DFT results

4H-SiC (space group P63mc), Cl on C's site next to Ti on Si's site, 4H polytype, charge -1, spin 1, on the quasi-cubic site of C and the quasi-cubic site of Si, about Cs symmetry, nucleus: Si with 3 C at 1.82 to 1.84 Å and 1 Cl at 2.22 Å, 3.8 Å from the atom with the most spin, mean of 2 alike / PBEsol on HSE06 geometries (remark: the isotropic part lacks core polarization) / isotropic HFCC of ²⁹Si: -21.0 MHz / b(²⁹Si) (A∥ = a + 2b): -2.34 MHz
diamond cubic Si, Ga–Mn complex (Ga<sub>Si</sub>–Mn<sub>i</sub>), charge 0, spin 2, about Cs symmetry, nucleus: Si with 3 Si at 2.35 to 2.39 Å, 1 Ga at 2.47 Å and 1 Mn at 2.70 Å, 2.7 Å from the atom with the most spin, mean of 2 alike / HSE06 hybrid DFT (remark: the isotropic part lacks core polarization) / isotropic HFCC of ²⁹Si: -6.37 MHz / b(²⁹Si) (A∥ = a + 2b): -1.82 MHz